Relaxed structures from a DFT study of the step S-H* + MoO2Cl2 → S-MoO2Cl* + HCl on zinc-blende ZnS(110), with one H2S for each top Zn, a third of them split into SH and H

They can include metastable forms, forms that only their symmetry keeps from distorting, and reference structures, such as a clean host or a free molecule. Many lattices were held, and may come from another functional. Learned potentials proposed many of the starting structures, and made any amorphous part.

A slab (12 H, 36 S and 30 Zn atoms), relaxed in r2SCAN+rVV10 with the first 24 atoms held:
78
Lattice="11.3905 0 0 0 10.7391 0 0 0 20" pbc="T T F"
S 1.895 3.932 4.759
S 5.694 3.935 4.752
S 9.492 3.94 4.75
S 1.895 9.301 4.759
S 5.688 9.309 4.75
S 9.487 9.304 4.752
Zn 0.001 4.998 5.33
Zn 3.793 4.993 5.326
Zn 7.592 4.996 5.322
Zn 3.789 10.368 5.33
Zn 7.589 10.366 5.322
Zn 11.387 10.363 5.326
Zn 1.89 2.691 6.708
Zn 5.689 2.686 6.693
Zn 9.492 2.686 6.687
Zn 1.901 8.06 6.708
Zn 5.689 8.055 6.687
Zn 9.491 8.056 6.693
S 3.791 1.343 6.824
S 7.591 1.341 6.817
S 11.386 1.336 6.819
S -0.001 6.712 6.823
S 3.794 6.706 6.819
S 7.59 6.71 6.817
S 1.891 4.013 8.667
S 5.704 4.011 8.656
S 9.487 3.999 8.67
Zn 3.796 5.356 8.735
Zn 7.606 5.37 8.733
Zn 11.372 5.362 8.737
S 1.879 9.388 8.662
S 5.689 9.367 8.663
S 9.481 9.36 8.684
Zn 3.801 10.724 8.735
Zn 7.589 10.726 8.734
Zn 11.355 10.737 8.735
Zn 5.675 2.608 10.493
Zn 1.893 7.979 10.493
S 3.772 1.327 10.614
S 7.595 1.321 10.63
S 11.376 1.363 10.598
Zn 1.892 2.742 10.615
Zn 9.465 2.736 10.631
S 3.801 6.697 10.616
S 7.593 6.724 10.61
S 11.372 6.685 10.64
Zn 5.685 8.1 10.619
Zn 9.505 8.099 10.656
S 5.597 4.127 12.33
S 1.966 9.505 12.331
Zn 11.345 5.187 12.437
Zn 7.662 5.319 12.435
Zn 7.654 10.576 12.432
Zn 11.293 10.728 12.441
Zn 4.023 0.085 12.578
S 1.845 3.921 12.577
S 9.43 3.915 12.612
Zn 3.541 5.45 12.586
S 5.747 9.315 12.566
S 9.55 9.29 12.627
H 5.512 3.291 13.387
H 2.035 8.657 13.38
H 0.727 2.452 13.75
H 6.888 7.785 13.763
H 8.21 2.312 13.923
H 4.255 7.749 13.911
H 10.85 7.667 13.951
S 0.201 1.361 14.413
H 6.396 1.54 14.421
S 7.397 6.691 14.422
S 7.713 1.173 14.487
S 3.962 1.37 14.46
S 11.308 6.512 14.504
S 3.626 6.701 14.483
H 1.246 6.85 14.467
H 1.469 0.953 14.7
H 6.134 6.28 14.724
H 4.412 0.387 15.259

A slab (12 H, 36 S and 30 Zn atoms), relaxed in rev-vdW-DF2 with the first 24 atoms held:
78
Lattice="11.3905 0 0 0 10.7391 0 0 0 20" pbc="T T F"
S 1.895 3.932 4.759
S 5.694 3.935 4.752
S 9.492 3.94 4.75
S 1.895 9.301 4.759
S 5.688 9.309 4.75
S 9.487 9.304 4.752
Zn 0.001 4.998 5.33
Zn 3.793 4.993 5.326
Zn 7.592 4.996 5.322
Zn 3.789 10.368 5.33
Zn 7.589 10.366 5.322
Zn 11.387 10.363 5.326
Zn 1.89 2.691 6.708
Zn 5.689 2.686 6.693
Zn 9.492 2.686 6.687
Zn 1.901 8.06 6.708
Zn 5.689 8.055 6.687
Zn 9.491 8.056 6.693
S 3.791 1.343 6.824
S 7.591 1.341 6.817
S 11.386 1.336 6.819
S -0.001 6.712 6.823
S 3.794 6.706 6.819
S 7.59 6.71 6.817
S 1.896 3.994 8.699
S 5.712 4.009 8.673
S 9.492 3.986 8.699
S 1.88 9.382 8.68
S 5.692 9.356 8.688
S 9.487 9.353 8.705
Zn 11.358 0.004 8.759
Zn 3.794 5.352 8.754
Zn 7.619 5.376 8.754
Zn 11.384 5.359 8.759
Zn 3.803 10.722 8.754
Zn 7.594 10.725 8.752
Zn 5.691 2.62 10.531
Zn 1.9 7.982 10.53
S 3.783 1.326 10.652
S 7.603 1.309 10.673
S 11.379 1.354 10.651
Zn 1.897 2.744 10.681
Zn 9.468 2.738 10.686
S 3.806 6.688 10.657
S 7.598 6.723 10.651
S 11.377 6.674 10.685
Zn 5.687 8.103 10.668
Zn 9.514 8.105 10.693
S 5.601 4.139 12.385
S 1.983 9.506 12.382
Zn 11.344 5.189 12.507
Zn 7.676 5.336 12.503
Zn 7.659 10.571 12.497
Zn 11.303 10.718 12.514
Zn 4.033 0.109 12.637
S 5.744 9.304 12.637
S 1.855 3.915 12.66
S 9.429 3.899 12.695
Zn 3.546 5.473 12.66
S 9.555 9.269 12.702
H 5.518 3.285 13.446
H 2.062 8.637 13.433
H 0.728 2.464 13.84
H 6.871 7.811 13.845
H 8.227 2.32 14.011
H 10.789 7.67 14.039
H 4.257 7.785 14.003
S 0.213 1.353 14.509
S 3.961 1.395 14.539
H 6.391 1.554 14.512
S 7.398 6.71 14.512
S 7.718 1.17 14.578
S 11.276 6.511 14.599
S 3.606 6.73 14.571
H 1.218 6.89 14.563
H 1.508 0.966 14.78
H 6.121 6.291 14.811
H 4.399 0.392 15.344

A slab (12 H, 36 S and 30 Zn atoms), relaxed in PBEsol with the first 24 atoms held:
78
Lattice="11.3905 0 0 0 10.7391 0 0 0 20" pbc="T T F"
S 1.895 3.932 4.759
S 5.694 3.935 4.752
S 9.492 3.94 4.75
S 1.895 9.301 4.759
S 5.688 9.309 4.75
S 9.487 9.304 4.752
Zn 0.001 4.998 5.33
Zn 3.793 4.993 5.326
Zn 7.592 4.996 5.322
Zn 3.789 10.368 5.33
Zn 7.589 10.366 5.322
Zn 11.387 10.363 5.326
Zn 1.89 2.691 6.708
Zn 5.689 2.686 6.693
Zn 9.492 2.686 6.687
Zn 1.901 8.06 6.708
Zn 5.689 8.055 6.687
Zn 9.491 8.056 6.693
S 3.791 1.343 6.824
S 7.591 1.341 6.817
S 11.386 1.336 6.819
S -0.001 6.712 6.823
S 3.794 6.706 6.819
S 7.59 6.71 6.817
S 5.719 4.011 8.64
S 1.879 9.389 8.647
S 1.897 4.001 8.662
S 9.499 3.989 8.666
Zn 3.799 5.332 8.708
Zn 11.386 5.348 8.721
Zn 7.628 5.362 8.72
S 5.693 9.363 8.652
S 9.487 9.361 8.668
Zn 3.801 10.708 8.713
Zn 7.594 10.714 8.714
Zn 11.357 10.734 8.726
Zn 5.692 2.601 10.464
Zn 1.907 7.969 10.462
S 3.78 1.332 10.579
S 7.604 1.309 10.605
S 11.378 1.357 10.592
Zn 1.884 2.726 10.607
Zn 9.464 2.727 10.626
S 3.815 6.692 10.571
S 7.616 6.72 10.591
S 11.381 6.684 10.608
Zn 5.71 8.074 10.588
Zn 9.526 8.101 10.628
S 5.574 4.127 12.283
S 2.015 9.494 12.283
Zn 11.309 5.205 12.416
Zn 7.629 5.335 12.433
Zn 7.691 10.573 12.413
Zn 11.362 10.727 12.447
Zn 4.053 0.062 12.501
S 1.818 3.941 12.545
Zn 3.536 5.448 12.522
S 5.783 9.299 12.529
S 9.399 3.924 12.595
S 9.599 9.3 12.596
H 5.472 3.273 13.348
H 2.131 8.614 13.33
H 0.815 2.482 13.679
H 6.81 7.812 13.691
H 8.221 2.353 13.793
H 10.784 7.719 13.813
H 4.258 7.796 13.756
H 6.37 1.555 14.308
H 1.234 6.932 14.339
S 7.716 1.21 14.404
S 0.385 1.335 14.378
S 4.02 1.385 14.366
S 11.284 6.574 14.419
S 7.248 6.676 14.39
S 3.6 6.769 14.379
H 1.736 1.026 14.538
H 5.912 6.336 14.583
H 4.433 0.403 15.206

A slab (1 Cl, 11 H, 1 Mo, 2 O, 36 S and 30 Zn atoms), relaxed in r2SCAN+rVV10 with the first 24 atoms held:
81
Lattice="11.3905 0 0 0 10.7391 0 0 0 23" pbc="T T F"
S 1.895 3.932 4.759
S 5.694 3.935 4.752
S 9.492 3.94 4.75
S 1.895 9.301 4.759
S 5.688 9.309 4.75
S 9.487 9.304 4.752
Zn 0.001 4.998 5.33
Zn 3.793 4.993 5.326
Zn 7.592 4.996 5.322
Zn 3.789 10.368 5.33
Zn 7.589 10.366 5.322
Zn 11.387 10.363 5.326
Zn 1.89 2.691 6.708
Zn 5.689 2.686 6.693
Zn 9.492 2.686 6.687
Zn 1.901 8.06 6.708
Zn 5.689 8.055 6.687
Zn 9.491 8.056 6.693
S 3.791 1.343 6.823
S 7.591 1.341 6.817
S 11.386 1.336 6.819
S -0.001 6.712 6.823
S 3.794 6.706 6.819
S 7.59 6.71 6.817
S 5.701 4.016 8.644
S 1.893 4.007 8.666
S 9.486 4.004 8.662
Zn 3.788 5.358 8.734
Zn 7.603 5.368 8.726
Zn 11.381 5.359 8.735
S 1.885 9.38 8.673
S 5.692 9.369 8.658
S 9.489 9.36 8.671
Zn 3.801 10.721 8.724
Zn 7.595 10.722 8.728
Zn 11.363 10.732 8.728
Zn 5.722 2.611 10.473
Zn 1.893 7.975 10.515
S 7.617 1.306 10.63
S 3.791 1.357 10.579
S 11.377 1.371 10.58
Zn 9.47 2.747 10.617
Zn 1.892 2.752 10.625
S 3.799 6.689 10.622
S 7.591 6.727 10.593
S 11.384 6.666 10.647
Zn 5.677 8.092 10.608
Zn 9.513 8.066 10.613
S 5.656 4.142 12.298
S 1.937 9.537 12.334
Zn 7.713 5.359 12.44
Zn 7.651 10.532 12.416
Zn 11.232 10.724 12.396
Zn 3.993 0.054 12.473
Zn 11.376 5.179 12.467
S 5.721 9.313 12.55
S 1.872 3.898 12.596
S 9.45 3.918 12.604
Zn 3.577 5.426 12.592
S 9.538 9.243 12.597
H 5.62 3.336 13.375
H 1.999 8.778 13.447
H 6.924 7.802 13.792
H 0.918 2.229 13.892
H 8.255 2.26 13.923
H 4.24 7.717 13.951
H 10.945 7.671 13.99
S 4.023 1.48 14.328
S 11.375 1.347 14.382
S 7.409 6.696 14.435
S 7.79 1.112 14.496
H 6.487 1.49 14.508
S 11.374 6.5 14.525
S 3.681 6.624 14.509
H 1.323 6.814 14.51
H 6.129 6.297 14.709
H 0.883 0.533 14.983
O 2.315 9.817 15.583
Mo 3.673 0.026 16.011
Cl 5.52 9.501 16.386
O 3.292 0.933 17.376

A slab (1 Cl, 11 H, 1 Mo, 2 O, 36 S and 30 Zn atoms), relaxed in rev-vdW-DF2 with the first 24 atoms held:
81
Lattice="11.3905 0 0 0 10.7391 0 0 0 23" pbc="T T F"
S 1.895 3.932 4.759
S 5.694 3.935 4.752
S 9.492 3.94 4.75
S 1.895 9.301 4.759
S 5.688 9.309 4.75
S 9.487 9.304 4.752
Zn 0.001 4.998 5.33
Zn 3.793 4.993 5.326
Zn 7.592 4.996 5.322
Zn 3.789 10.368 5.33
Zn 7.589 10.366 5.322
Zn 11.387 10.363 5.326
Zn 1.89 2.691 6.708
Zn 5.689 2.686 6.693
Zn 9.492 2.686 6.687
Zn 1.901 8.06 6.708
Zn 5.689 8.055 6.687
Zn 9.491 8.056 6.693
S 3.791 1.343 6.823
S 7.591 1.341 6.817
S 11.386 1.336 6.819
S -0.001 6.712 6.823
S 3.794 6.706 6.819
S 7.59 6.71 6.817
S 1.893 3.999 8.7
S 5.704 4.013 8.668
S 9.49 3.996 8.694
S 1.882 9.377 8.692
S 5.694 9.355 8.687
S 9.492 9.353 8.701
Zn 3.803 10.718 8.745
Zn 11.362 0.004 8.755
Zn 3.787 5.362 8.762
Zn 7.613 5.379 8.755
Zn 11.384 5.369 8.769
Zn 7.597 10.724 8.754
Zn 5.707 2.621 10.522
S 3.784 1.342 10.629
S 11.371 1.369 10.632
S 7.596 6.731 10.646
Zn 1.895 7.986 10.555
S 7.609 1.305 10.677
Zn 1.891 2.757 10.688
Zn 9.463 2.76 10.685
S 3.8 6.689 10.671
S 11.381 6.669 10.706
Zn 5.681 8.104 10.67
Zn 9.516 8.098 10.684
S 5.638 4.152 12.356
S 1.938 9.549 12.403
Zn 11.23 0 12.481
Zn 11.369 5.186 12.549
Zn 7.697 5.368 12.513
Zn 7.644 10.562 12.5
Zn 3.995 0.063 12.56
S 5.722 9.305 12.642
S 1.864 3.885 12.682
S 9.436 3.912 12.696
Zn 3.555 5.441 12.663
S 9.532 9.245 12.694
H 5.601 3.328 13.437
H 1.999 8.753 13.508
H 6.908 7.816 13.892
H 0.906 2.262 13.998
H 8.267 2.288 14.029
H 4.231 7.746 14.034
H 10.887 7.674 14.107
S 4.039 1.535 14.401
S 11.334 1.383 14.479
S 7.392 6.693 14.539
S 7.792 1.127 14.603
H 6.48 1.525 14.617
S 11.339 6.495 14.642
S 3.66 6.643 14.595
H 1.294 6.84 14.626
H 6.09 6.301 14.8
H 0.836 0.56 15.11
O 2.262 9.951 15.737
Mo 3.661 0.136 16.134
Cl 5.48 9.56 16.508
O 3.326 1.103 17.486

A slab (1 Cl, 11 H, 1 Mo, 2 O, 36 S and 30 Zn atoms), relaxed in PBEsol with the first 24 atoms held:
81
Lattice="11.3905 0 0 0 10.7391 0 0 0 23" pbc="T T F"
S 1.895 3.932 4.759
S 5.694 3.935 4.752
S 9.492 3.94 4.75
S 1.895 9.301 4.759
S 5.688 9.309 4.75
S 9.487 9.304 4.752
Zn 0.001 4.998 5.33
Zn 3.793 4.993 5.326
Zn 7.592 4.996 5.322
Zn 3.789 10.368 5.33
Zn 7.589 10.366 5.322
Zn 11.387 10.363 5.326
Zn 1.89 2.691 6.708
Zn 5.689 2.686 6.693
Zn 9.492 2.686 6.687
Zn 1.901 8.06 6.708
Zn 5.689 8.055 6.687
Zn 9.491 8.056 6.693
S 3.791 1.343 6.823
S 7.591 1.341 6.817
S 11.386 1.336 6.819
S -0.001 6.712 6.823
S 3.794 6.706 6.819
S 7.59 6.71 6.817
S 5.708 4.017 8.635
S 1.898 3.997 8.668
S 9.494 3.997 8.661
Zn 0 5.349 8.727
Zn 3.789 5.345 8.718
Zn 7.617 5.362 8.718
S 1.877 9.385 8.657
S 5.692 9.367 8.653
S 9.488 9.357 8.666
Zn 3.798 10.705 8.707
Zn 7.596 10.713 8.717
Zn 11.356 10.731 8.72
Zn 5.704 2.605 10.457
Zn 1.899 7.982 10.489
S 3.784 1.339 10.565
S 7.608 1.307 10.611
S 11.369 1.365 10.575
Zn 1.883 2.731 10.622
Zn 9.459 2.739 10.619
S 0.002 6.669 10.628
S 3.803 6.704 10.584
S 7.606 6.725 10.583
Zn 5.704 8.083 10.593
Zn 9.527 8.075 10.61
S 5.603 4.153 12.246
S 1.98 9.544 12.315
Zn 4.034 0.029 12.449
Zn 11.344 5.179 12.445
Zn 7.645 5.358 12.437
Zn 7.696 10.566 12.418
Zn 11.278 10.731 12.411
Zn 3.539 5.428 12.522
S 5.776 9.309 12.535
S 1.842 3.898 12.58
S 9.405 3.932 12.589
S 9.576 9.25 12.581
H 5.517 3.324 13.33
H 2.062 8.715 13.401
H 6.831 7.807 13.731
H 0.938 2.287 13.811
H 8.38 2.322 13.803
H 4.238 7.776 13.772
H 10.844 7.687 13.851
S 4.195 1.531 14.237
S 0.009 1.378 14.334
S 7.879 1.175 14.426
H 6.562 1.578 14.411
S 11.326 6.536 14.449
S 3.631 6.717 14.392
S 7.236 6.656 14.41
H 1.284 6.883 14.386
H 5.882 6.338 14.573
H 0.945 0.595 15.003
O 2.173 10.327 15.761
Mo 3.705 0.311 16.056
Cl 5.303 9.517 16.47
O 3.571 1.387 17.348
